{"formula": "MgZn2O3", "sg": "P3m1", "case": "(11-20) surface, 8.1 Å film", "xc": "PBE+D3(BJ)", "electron affinity (EA) [eV]": 4.0}